* MgZnSe2 (magnesium zinc selenide) in P-4m2, no. 115, Ti_i defect, ordered phase of the alloy: r2SCAN+rVV10 nearest-neighbour Ti–Se distance, charge state +4 2.40 angstrom, nearest-neighbour Ti–Se distance, charge state +3 2.48 angstrom, nearest-neighbour Ti–Se distance, charge state +2 2.69 angstrom, nearest-neighbour Ti–Zn distance, charge state +1 2.66 angstrom